(110) Au8 Cu2 Mn1 surface [C2/m], t_film = 7.7 Å
functional: BEEF-vdW
remark: doubtful: it includes the strain energy of another functional's geometry
surface energy per unit area: 1.00 J m⁻²

Au4Al [P213], (001) surface, 3.5 Å film
functional: MACE-MPA-0 (machine-learned potential)
surface energy per unit area: 0.73 J m⁻²

(101) Ba2 Ca1 Cu2 O6 Zn1 surface [P4/mmm], t_film = 3.7 Å
functional: r²SCAN
surface energy per unit area: 0.78 J m⁻²

(010) Ge1 Mo3 Si5 surface [Imm2], t_film = 19.3 Å
functional: GGA-PBEsol
surface energy per unit area: 3.01 J m⁻²

TaPt2 [Pnma], (001) surface, 12.8 Å film
functional: SevenNet-0 (machine-learned potential)
surface energy per unit area: 1.51 J m⁻²

(100) Br2 Cl4 Cs2 Te1 surface [I4/mmm], t_film = 15.1 Å
functional: PET-OMAD-S (machine-learned potential)
surface energy per unit area: 0.07 J m⁻²

(101) Mo1 N1 Ta1 surface [P4/nmm], t_film = 11.4 Å
functional: r²SCAN
surface energy per unit area: 3.44 J m⁻²

(10-11) Sn4 Ti6 Y1 surface [R-3m], t_film = 14.5 Å
functional: HSE
remark: doubtful: it includes the strain energy of another functional's geometry
surface energy per unit area: 1.67 J m⁻²

(010) Cr2 V1 surface [Cmcm], t_film = 6.1 Å
functional: PET-OMat-S (machine-learned potential)
surface energy per unit area: 2.99 J m⁻²

(110) Fe2 Mn1 Ni1 surface [P4mm], t_film = 3.4 Å
functional: MEAM (force field)
surface energy per unit area: 2.02 J m⁻²

(010) B2 Ti1 W1 surface [Pmc21], t_film = 4.5 Å
functional: BLYP
remark: doubtful: it includes the strain energy of another functional's geometry
surface energy per unit area: 2.92 J m⁻²

(010) In1 Y8 Zn2 surface [C2/m], t_film = 7.7 Å
functional: HSE
remark: doubtful: it includes the strain energy of another functional's geometry
surface energy per unit area: 0.99 J m⁻²

NbWGe4 [C2/m], (110) surface, 9.3 Å film
functional: SCAN
remark: doubtful: it includes the strain energy of another functional's geometry
surface energy per unit area: 1.86 J m⁻²

(001) O6 Si2 W1 surface [C2/c], t_film = 4.8 Å
functional: HSE
surface energy per unit area: 1.43 J m⁻²

RuRh2NiAl4 [P4mm], (110) surface, 10.5 Å film
functional: SG4
remark: doubtful: it includes the strain energy of another functional's geometry
surface energy per unit area: 2.25 J m⁻²

(110) Ag1 La2 Mg4 Pt1 surface [Amm2], t_film = 5.8 Å
functional: r²SCAN+D3(BJ)
surface energy per unit area: 1.27 J m⁻²

(11-20) Au1 Si1 Y1 surface [P63mc], t_film = 6.4 Å
functional: PET-OMAD-S (machine-learned potential)
surface energy per unit area: 1.46 J m⁻²

TiPdNiSn [F-43m], (110) surface, 6.6 Å film
functional: r²SCAN-L
remark: doubtful: it includes the strain energy of another functional's geometry
surface energy per unit area: 1.28 J m⁻²

(11-20) C1 Nb2 Sb1 surface [R-3m], t_film = 6.5 Å
functional: MS-PBEl
remark: doubtful: it includes the strain energy of another functional's geometry
surface energy per unit area: 1.95 J m⁻²

TaMn2Si [Fm-3m], (110) surface, 4.1 Å film
functional: HISS
remark: doubtful: it includes the strain energy of another functional's geometry
surface energy per unit area: 0.93 J m⁻²

(110) Al3 Co2 Rh1 surface [P4/mmm], t_film = 6.1 Å
functional: HSE
remark: doubtful: it includes the strain energy of another functional's geometry
surface energy per unit area: 2.05 J m⁻²

Ta2MoN3 [P-6m2], (11-20) surface, 4.4 Å film
functional: HISS
remark: doubtful: it includes the strain energy of another functional's geometry
surface energy per unit area: 3.13 J m⁻²

(11-20) ordered GeS0.5Te0.5 surface [R3m], t_film = 6.0 Å
functional: optB86b-vdW
remark: doubtful: it includes the strain energy of another functional's geometry
surface energy per unit area: 0.53 J m⁻²

ZrCuGe [Pnma], (001) surface, 7.3 Å film
functional: HSE
remark: doubtful: it includes the strain energy of another functional's geometry
surface energy per unit area: 2.17 J m⁻²

(010) Al1 In2 N2 P1 surface [Imm2], t_film = 5.0 Å
functional: PET-OMAD-S (machine-learned potential)
surface energy per unit area: 0.30 J m⁻²

(11-20) Ba1 Ir1 O6 Sb1 surface [P312], t_film = 8.0 Å
functional: HSE
remark: doubtful: the run may have ended in a false, metastable or unconverged electronic or spin state
surface energy per unit area: 0.94 J m⁻²

(010) Al1 Co1 Cu2 surface [C2/m], t_film = 6.7 Å
functional: GGA-PBEsol
surface energy per unit area: 2.21 J m⁻²

(0001) Mn1 Ni1 Se3 surface [R-3], t_film = 10.5 Å
functional: PET-OMat-S (machine-learned potential)
surface energy per unit area: -0.02 J m⁻²

PbCd3Se2Te2 [Amm2], (010) surface, 10.1 Å film
functional: LDA
remark: doubtful: it includes the strain energy of another functional's geometry
surface energy per unit area: 0.22 J m⁻²

(100) Cu1 Ni1 Si2 Y1 surface [I-4m2], t_film = 5.9 Å
functional: r²SCAN
surface energy per unit area: 1.89 J m⁻²

(010) Ag1 Ga1 Te2 surface [P21/c], t_film = 12.2 Å
functional: LDA
remark: doubtful: it includes the strain energy of another functional's geometry
surface energy per unit area: 0.35 J m⁻²

(001) In8 Mg1 surface [I4/mmm], t_film = 7.3 Å
functional: PET-OMAD-S (machine-learned potential)
surface energy per unit area: 0.45 J m⁻²